* the gas-phase dissociative ionization e⁻ + InMe(OSiMe3) → In(OSiMe3)⁺ + CH3 + 2 e⁻: B2GP-PLYP-D3(BJ)//ωB97X-D3(BJ) (remark: not checked against measurements) thermochemical threshold energy at 0 K 8.90 eV
* electron-induced heterolytic cleavage SiHCl3 → SiCl3⁺ + H⁻ in the gas phase: B2GP-PLYP-D3(BJ)//ωB97X-D3(BJ) (remark: not checked against measurements) thermochemical threshold energy at 0 K 11.13 eV